Computed values

Calculations on a silicon vacancy close to the Si(001)/Si2N2O interface (3.5 Å into the Si from interface 1, Si coordination 4) with DFT-HSE06 (remark: one site in one model; a broken-symmetry spin state; this method missed its lab check) yield a vertical level above valence band of Si (charge +1 to 0) of 0.20 eV, a relaxation energy after the vertical transition (charge +1 to 0) of 0.13 eV, a vertical level above valence band of Si (charge 0 to +1) of -0.05 eV, a relaxation energy after the vertical transition (charge 0 to +1) of 0.12 eV and a mass-weighted displacement ΔQ between the charge states (+1/0) of 1.6 amu^½ Å. With DFT-HSE06, we obtain for V_N near the Si4O5N2/Si(001) interface (z = 1.7 Å into a-Si4O5N2 (z = 0 at interface 1), bonding neighbors: 3 Si) (remark: one site in one model; the carrier is trapped on other atoms nearby; its rebonding leaves an atom further out short of a bond; this method missed its lab check; includes rebonding) a vertical level above valence band of Si (charge 0 to +1) of 0.07 eV, a relaxation energy after the vertical transition (charge 0 to +1) of 0.63 eV and a mass-weighted displacement ΔQ between the charge states (+1/0) of 17.1 amu^½ Å.